- 2H-tin(IV) sulfide: PET-OMat-S+D3(BJ) (machine-learned potential) volume 22.6 Å³ per atom
- HfCu2In (Fm-3m): PET-OMAD-S (machine-learned potential) volume 15.8 Å³ per atom
- PdAuSnSb (P3m1): PBE volume 22.4 Å³ per atom
- FeSi-type PtAl: PBEsol volume 14.4 Å³ per atom